DFT results

clean Si(111)-2×2 with adatoms, band of the rock of SiH3 bonded to Si (2 modes per cell) at the reacting site after the step SiH4(g) → SiH3* + H* (at an adatom and the nearest rest atom (bare Si and bare Si)), 1.5 nm² cell; DFT-PBEsol (remark: not checked against measurements; the product may have lower forms); infrared intensity per cell for polarization perpendicular to the surface: 0.0 km/mol
amorphous SiO2 with 4.1 OH per nm², band of the antisymmetric Si-Cl stretch of Cl bonded to Si (one mode per cell) at the reacting site before the step O-SiHCl2* + H2O → O-SiHCl(OH)* + HCl (earlier: SiHCl3 binds at O-H and loses Cl as HCl), 1.5 nm² cell; r2SCAN+rVV10 (remark: not checked against measurements; one small patch, and a learned potential made the glass; less sure, as it couples to atoms that were held); infrared intensity per cell for polarization perpendicular to the surface: 34 km/mol
bare beta-Si<sub>3</sub>N<sub>4</sub> (0001), band of the skeletal bend at N bonded to two C and Hf (mixed with the skeletal bend at Hf bonded to four N and Si; one mode per cell) at the reacting site after the step Hf(NEtMe)4 → Hf(NEtMe)3* + NEtMe*, 1.5 nm² cell; r2SCAN+rVV10 (remark: not checked against measurements; the product may have lower forms); infrared intensity per cell for polarization perpendicular to the surface: 0.2 km/mol